Simulation summary

[r²SCAN-D4//ωB97X-D3(BJ)] the gas-phase protolysis SiClI2CH3 + HI → SiClI3 + CH4: ΔrH(298 K) = -56.5 kJ/mol
[PBE0-D3(BJ)//ωB97X-D3(BJ)] gas-phase abstraction Rh(C2H4)2(acac) + F → Rh(CH3C(O)CHC(CH2)O)(C2H4)2 + HF, acac: acetylacetonate (remark: the same calculation in ωB97M-V missed its lab check on transition metals' reaction enthalpies): ΔrH(298 K) = -169.3 kJ/mol
[PW6B95-D3(BJ)//ωB97X-D3(BJ)] protolytic elimination of HCl from PtHCl(CO)₂ + H₂ to form PtH₂(CO)₂ in the gas phase (remark: the same calculation in ωB97M-V missed its lab check on transition metals' reaction enthalpies): ΔrH(298 K) = 35.7 kJ/mol
[r²SCAN-D4//ωB97X-D3(BJ)] the gas-phase oxidative addition Ir(acac)(CO)2 + GeH4 → IrH(GeH3)(acac)(CO)2, acac: acetylacetonate (remark: the same calculation in ωB97M-V missed its lab check on transition metals' reaction enthalpies): ΔrH(298 K) = -30.6 kJ/mol
[PBE0-D3(BJ)//ωB97X-D3(BJ)] gas-phase abstraction TaH3Cp2 + CH3 → TaH2Cp2 + CH4 (remark: the same calculation in ωB97M-V missed its lab check on transition metals' reaction enthalpies; strong spin-orbit coupling is left out): ΔrH(298 K) = -171.0 kJ/mol
[r²SCAN-D4//ωB97X-D3(BJ)] gas-phase abstraction Ru(C2H5)Cp(CO)2 + O → Ru(CH3CH)Cp(CO)2 + OH (remark: the same calculation in ωB97M-V missed its lab check on transition metals' reaction enthalpies): ΔrH(298 K) = -52.5 kJ/mol
[PW6B95-D3(BJ)//ωB97X-D3(BJ)] gas-phase ligand exchange MoO2(acac)2 + BH3 → MoH(O)2(acac) + BH2OC(CH3)(CHC(CH3)(O)), acac: acetylacetonate (remark: not checked against measurements): ΔrH(298 K) = -66.9 kJ/mol
[r²SCAN-D4//ωB97X-D3(BJ)] the gas-phase protolysis Al(C2H5)2Cl + HCl → Al(C2H5)Cl2 + C2H6: ΔrH(298 K) = -170.8 kJ/mol
[PBE0-D3(BJ)//ωB97X-D3(BJ)] gas-phase ligand-exchange reaction MoOCl₃ + Al(C₂H₅)₃ → MoO(C₂H₅)Cl₂ + Al(C₂H₅)₂Cl (remark: not checked against measurements): ΔrH(298 K) = -97.2 kJ/mol
[r²SCAN-D4//PBE0-D3(BJ)] gas-phase reaction CH2CCHNCH2 → CH2NCHCCH + H (remark: not checked against measurements): ΔrH(298 K) = 334.4 kJ/mol
[r²SCAN-D4//ωB97X-D3(BJ)] reaction MoF₆(g) + Si₂Cl₆(g) → Mo(SiCl₃)F₅(g) + SiCl₃F(g) (remark: not checked against measurements): ΔrH(298 K) = -28.7 kJ/mol
[r²SCAN-D4//ωB97X-D3(BJ)] protolytic elimination of C₂H₆ from Zn(C₂H₅)(OH) + H₂O to form Zn(OH)₂ in the gas phase: ΔrH(298 K) = -54.3 kJ/mol
[PW6B95-D3(BJ)//ωB97X-D3(BJ)] the gas-phase protolysis TaBr2Cl3 + HCl → TaBrCl4 + HBr (remark: the same calculation in ωB97M-V missed its lab check on transition metals' reaction enthalpies): ΔrH(298 K) = -0.6 kJ/mol
[ωB97M-V//ωB97X-D3(BJ)] gas-phase ligand exchange Cu(P(CH3)3)Cp + Al(CH3)3 → Cu(P(CH3)3)(CH3) + Al(CH3)2Cp (remark: not checked against measurements): ΔrH(298 K) = 61.9 kJ/mol, ΔG of reaction at 100 °C and 1 bar = 61.5 kJ/mol, ΔG of reaction at 200 °C and 1 bar = 61.3 kJ/mol, ΔG of reaction at 300 °C and 1 bar = 61.1 kJ/mol, ΔG of reaction at 400 °C and 1 bar = 60.9 kJ/mol
[PBE0-D3(BJ)//ωB97X-D3(BJ)] the gas-phase abstraction Co(tmeda)Cl2 + NH2 → Co(CH3N(CH2)CH2CH2N(CH3)CH3)Cl2 + NH3, tmeda: tetramethylethylenediamine (remark: the same calculation in ωB97M-V missed its lab check on transition metals' reaction enthalpies; spin-contaminated): ΔrH(298 K) = -87.1 kJ/mol
[CCSD(T)//ωB97X-D3(BJ)] the gas-phase ligand exchange RuF5 + Al(CH3)2Cl → RuClF4 + Al(CH3)2F (remark: not checked against measurements): ΔrH(298 K) = -95.9 kJ/mol